r2SCAN+rVV10 with HSE06 band edges gives Fm-3m Na2O(111) on P63/mmc Al5C3N(0001) a ΔE_v (Na2O relative to Al5C3N) of -1.54 eV and a ΔE_c (Na2O relative to Al5C3N) of -0.25 eV.
HSE06 predicts that AlInAs2(112) [P-4m2] [zincblende (110)] with a ZnGeAs2(110) [I-42d] overlayer, fit 2 (remark: not checked against measurements) has a ΔE_v (ZnGeAs2 relative to AlInAs2) of 0.23 eV and a ΔE_c (ZnGeAs2 relative to AlInAs2) of -0.13 eV.
r2SCAN+rVV10 with HSE06 band edges gives BaSb2O6(10-11) [P-31m] with a NiSi3P4(102) [I-42m] overlayer a ΔE_v (NiSi3P4 relative to BaSb2O6) of 3.17 eV and a ΔE_c (NiSi3P4 relative to BaSb2O6) of -0.79 eV.
r2SCAN+rVV10 with HSE06 band edges gives KMgH3(100) [Pm-3m] with a WSe2(0001) [P6_3/mmc] overlayer a ΔE_v (WSe2 relative to KMgH3) of -0.29 eV and a ΔE_c (WSe2 relative to KMgH3) of -2.49 eV.
r2SCAN+rVV10 gives Si(110) [Fd-3m] with an AlGaAs2(112) [P-4m2] [zincblende (110)] overlayer, fit 3 (remark: not checked against measurements) a ΔE_v (AlGaAs2 relative to Si) of -0.18 eV and a ΔE_c (AlGaAs2 relative to Si) of 0.44 eV.
r2SCAN+rVV10 with HSE06 band edges gives CdZnTe2(001) [P-4m2] [zincblende (100)] with a NaBr(100) [Fm-3m] overlayer a ΔE_v (NaBr relative to CdZnTe2) of -2.81 eV and a ΔE_c (NaBr relative to CdZnTe2) of 1.00 eV.
r2SCAN+rVV10 with HSE06 band edges predicts that MgPSe3(0001) [R-3] with an InGaN2(010) [Pmc2_1] [wurtzite (10-10)] overlayer has a ΔE_v (InGaN2 relative to MgPSe3) of 0.91 eV and a ΔE_c (InGaN2 relative to MgPSe3) of -0.49 eV.
r2SCAN+rVV10 with HSE06 band edges gives ZrO2(111) [Fm-3m] with a Rb2PtS2(011) [Immm] overlayer a ΔE_v (Rb2PtS2 relative to ZrO2) of 3.10 eV and a ΔE_c (Rb2PtS2 relative to ZrO2) of 0.52 eV.
r2SCAN+rVV10 with dielectric-dependent hybrid r2SCAN band edges predicts that GaP(110) [F-43m] with a ZnGeAs2(110) [I-42d] overlayer (remark: not checked against measurements) has a ΔE_v (ZnGeAs2 relative to GaP) of 0.63 eV and a ΔE_c (ZnGeAs2 relative to GaP) of -0.70 eV.
r2SCAN+rVV10 with HSE06 band edges gives Pnma Ca2Sn(101) on R3m Ga3PO7(11-20) a ΔE_v (Ca2Sn relative to Ga3PO7) of 4.64 eV and a ΔE_c (Ca2Sn relative to Ga3PO7) of -0.45 eV.
r2SCAN+rVV10 with HSE06 band edges predicts that P-4m2 InGaP2(100) [zincblende (110)] on Fm-3m MgO(100) has a ΔE_v (InGaP2 relative to MgO) of 1.96 eV and a ΔE_c (InGaP2 relative to MgO) of -2.95 eV.
HSE06 gives F-43m BeTe(110) on P-4m2 AlInP2(112) [zincblende (110)], fit 4 (remark: this method missed its lab check) a ΔE_v (BeTe relative to AlInP2) of 0.34 eV and a ΔE_c (BeTe relative to AlInP2) of 0.54 eV.
r2SCAN+rVV10 with HSE06 band edges gives InN(0001)A [P6_3mc] with a BaSe3(100) [P-42_1m] overlayer a ΔE_v (BaSe3 relative to InN) of 0.41 eV and a ΔE_c (BaSe3 relative to InN) of 1.58 eV.
HSE06 predicts that AgInSe2(110) [I-42d] with a CuGaTe2(110) [I-42d] overlayer (remark: not checked against measurements) has a ΔE_v (CuGaTe2 relative to AgInSe2) of 0.83 eV and a ΔE_c (CuGaTe2 relative to AgInSe2) of 1.15 eV.
r2SCAN+rVV10 with HSE06 band edges predicts that Mg2SiO4(010) [Pnma] with a BAs(110) [F-43m] overlayer has a ΔE_v (BAs relative to Mg2SiO4) of 3.87 eV and a ΔE_c (BAs relative to Mg2SiO4) of -1.16 eV.
r2SCAN+rVV10 with HSE06 band edges gives Fdd2 Sr3As4(110) on P63mc InN(11-20) a ΔE_v (Sr3As4 relative to InN) of 0.97 eV and a ΔE_c (Sr3As4 relative to InN) of 1.41 eV.